First-principles data

CH2CNHCH2* → CH2CNHCH* + H* on Ru(0001) was studied in optB88-vdW//rev-vdW-DF2 (remark: not checked against measurements), where its ΔE of reaction with adsorbates at infinite separation equals -0.02 eV.
Within RPBE//rev-vdW-DF2, the reaction CO2* → CO* + O* on Mo(111) (remark: not checked against measurements) is found to have a ΔE of reaction with adsorbates at infinite separation of -0.25 eV.
The reaction C5H15N2OSi* + H* → C5H16N2OSi at a full inhibitor layer of tris(dimethylamino)(methyl)silane (bound by SiMe(NMe2)3 + H* → SiC5H15N2* + C2H7N; 1.4 per nm²) on amorphous SiO2 surface with an OH density of 4.1 nm⁻² (1.45 nm² periodic slab model) was studied in rev-vdW-DF2//r2SCAN+rVV10 (remark: r2SCAN+rVV10 missed its lab check on layers' densities and losses; one patch of a glass that a learned potential made; the slab has a lower form), where its reaction energy after desorption of the gaseous product equals 4.84 eV.
the splitting of adsorbed MoO2Cl into adsorbed MoOCl and one oxygen adatom on the silicon-terminated (10-11) plane of hexagonal MoSi2 was studied in r2SCAN+rVV10//rev-vdW-DF2 (remark: this method puts whole depositions too far uphill), where its ΔE of reaction with adsorbates at infinite separation equals 0.01 eV.